Q: What does HSE give for HfO$_{2}$ in the polar orthorhombic Pca2_1 structure with Sr replacing 3.12% of the cations and O vacancies on 1.56% (compensating) and 3.12% (uncompensated) of the O sites (cell and ions relaxed to zero stress, single Hf$_{31}$SrO$_{61}$ SQS cell, single-domain state, 1 along the long axis, 3 along P measured from the fluorite phase) (remark: not checked against measurements)?
A: The elastic tensor component C$_{11}$ is 346 GPa, the elastic tensor component C$_{22}$ is 383 GPa, the elastic tensor component C$_{33}$ is 379 GPa, the elastic tensor component C$_{23}$ is 125 GPa, the elastic tensor component C$_{13}$ is 102 GPa and the elastic tensor component C$_{12}$ is 134 GPa.

Q: What does HSE give for polar orthorhombic HfO$_{2}$ (space group Pca2_1) with 6.25% of the cations replaced by Y and 6.25% by V (cell and ions relaxed to zero stress, single Hf$_{28}$Y$_{2}$V$_{2}$O$_{64}$ SQS cell, single-domain state, 1 along the long axis, 3 along P measured from the fluorite phase) (remark: not checked against measurements)?
A: The elastic tensor component C$_{11}$ is 235 GPa, the elastic tensor component C$_{22}$ is 363 GPa, the elastic tensor component C$_{33}$ is 378 GPa, the elastic tensor component C$_{23}$ is 118 GPa, the elastic tensor component C$_{13}$ is 63 GPa and the elastic tensor component C$_{12}$ is 86 GPa.